[r2SCAN+rVV10 shifted to the HSE06 gap] TlIO2Cl2 (space group Cmcm): refractive index along the a axis at 589 nm = 2.95, index of refraction for b-polarized light (589 nm) = 1.93, refractive index along the c axis at 589 nm = 2.26
[r2SCAN+rVV10 shifted to the HSE06 gap] KRbS3Si (space group C2/m): index of refraction for b-polarized light (589 nm) = 1.89, refractive index at 589 nm for light polarized at 10° to a = 1.99, refractive index (589 nm, 26° from c) = 1.99
[r2SCAN shifted to the HSE06 gap] ILi7N2 (space group R3m): n(E ⊥ c) at 589 nm = 2.20, refractive index along the c axis at 589 nm = 2.23
[r2SCAN+U shifted to the HSE06 gap] BiCrO4 (space group Cmmm): refractive index along the a axis at 589 nm = 2.75, index of refraction for b-polarized light (589 nm) = 2.53, refractive index along the c axis at 589 nm = 2.58
[r2SCAN shifted to the HSE06 gap] AuOSY (space group P222_1): refractive index along the a axis at 589 nm = 2.44, index of refraction for b-polarized light (589 nm) = 2.46, refractive index along the c axis at 589 nm = 2.43
[r2SCAN+U shifted to the HSE06 gap] CoF6MgSr (space group P-31c): n(E ⊥ c) at 589 nm = 1.44, refractive index along the c axis at 589 nm = 1.43
[r2SCAN shifted to the HSE06 gap] Ge3O4 (space group P4_2/mbc): n(E ⊥ c) at 589 nm = 2.21, refractive index along the c axis at 589 nm = 2.27
[r2SCAN+rVV10 shifted to the HSE06 gap] β-tellurium monoiodide (space group C2/m): refractive index along the c axis at 589 nm = 3.90, refractive index n at 589 nm for polarisation normal to (100) = 5.03, index of refraction for b-polarized light (589 nm) = 5.71
[r2SCAN+U+rVV10 shifted to the HSE06 gap] ordered Cs1.5Rb0.5CoBr4 (space group P-3m1): n(E ⊥ c) at 589 nm = 1.69, refractive index along the c axis at 589 nm = 1.74
[r2SCAN shifted to the HSE06 gap] BaCdO5Pu (space group C2/c): refractive index at 589 nm nearly normal to the ac plane = 2.09, refractive index (589 nm, 31° from c) = 2.14, refractive index at 589 nm for light polarized at 58° to a = 2.40
[r2SCAN shifted to the HSE06 gap] AcBeGeH (space group P3m1): n(E ⊥ c) at 589 nm = 5.28, refractive index along the c axis at 589 nm = 4.07
[r2SCAN+rVV10 shifted to the HSE06 gap] Br6CdLiY (space group P-31c): n(E ⊥ c) at 589 nm = 1.99, refractive index along the c axis at 589 nm = 1.97
[r2SCAN+U shifted to the HSE06 gap] MnTi2O5 (space group C2/c): refractive index at 589 nm approximately along c* = 2.41, index of refraction for b-polarized light (589 nm) = 2.46, refractive index at 589 nm for light polarized at 3° to a = 2.54
[r2SCAN shifted to the HSE06 gap] Ag2CdSiSeS3 (space group Cm): index of refraction for b-polarized light (589 nm) = 2.62, refractive index (589 nm, 12° from c) = 2.63, refractive index at 589 nm for light polarized at 22° to a = 2.71
[r2SCAN shifted to the HSE06 gap] LaNb3O9 (space group C2): index of refraction for b-polarized light (589 nm) = 2.25, refractive index (589 nm, 56° from c) = 2.28, refractive index at 589 nm for light polarized at 21° to a = 2.29
[r2SCAN+rVV10 shifted to the HSE06 gap] Ca2Al(OH)6Br·2H2O (space group P-1): refractive index at 589 nm in a direction 38° from the b axis = 1.57, refractive index (589 nm, 23° from c) = 1.60, refractive index at 589 nm for light polarized at 3° to a = 1.62
[r2SCAN shifted to the HSE06 gap] F5Fr2Hg (space group P4/mmm): n(E ⊥ c) at 589 nm = 1.82, refractive index along the c axis at 589 nm = 1.53
[r2SCAN+U shifted to the HSE06 gap] F4H2Mn (space group Fddd): refractive index along the a axis at 589 nm = 1.49, index of refraction for b-polarized light (589 nm) = 1.47, refractive index along the c axis at 589 nm = 1.42
[r2SCAN shifted to the HSE06 gap] Cm3Re2O10 (space group C2/m): refractive index at 589 nm for light polarized at 29° to a = 2.26, refractive index at 589 nm in a direction 26° from the b axis = 2.37, refractive index (589 nm, 42° from c) = 2.74
[r2SCAN+rVV10 shifted to the HSE06 gap] GeSSb (space group Pnna): refractive index along the a axis at 589 nm = 3.84, index of refraction for b-polarized light (589 nm) = 3.87, refractive index along the c axis at 589 nm = 3.73
[r2SCAN+rVV10 shifted to the HSE06 gap] C3BiH9 (space group P-1): refractive index (589 nm, 26° from c) = 1.85, refractive index at 589 nm for light polarized at 47° to a = 1.89, refractive index at 589 nm in a direction 26° from the b axis = 1.93
[r2SCAN+U shifted to the HSE06 gap] Ca2Mo3O8 (space group P63mc): n(E ⊥ c) at 589 nm = 2.39, refractive index along the c axis at 589 nm = 2.01
[r2SCAN+rVV10 shifted to the HSE06 gap] Na2MnSnSe4 (space group I-4): n(E ⊥ c) at 589 nm = 2.54, refractive index along the c axis at 589 nm = 2.49
[r2SCAN+rVV10 shifted to the HSE06 gap] AuCs2H (space group Cmcm): refractive index along the a axis at 589 nm = 2.22, index of refraction for b-polarized light (589 nm) = 2.60, refractive index along the c axis at 589 nm = 2.56